* monoclinic CaMgTaN₃ (P2₁/m): BEEF-vdW hole effective mass m_h* harmonically averaged over directions 0.826 m_0